DFT results

At the RPBE-D3//r2SCAN+rVV10 level, (3-aminopropyl)triethoxysilane adsorbed on α-cristobalite SiO2(101) with 4.9 single silanols per nm² (coverage 0.61 per nm², intact) (remark: the same calculation in r2SCAN+rVV10 missed its lab check) shows an adsorption energy, defined as E(adsorbate/surface) − E(surface) − E(free adsorbate) of -1.50 eV.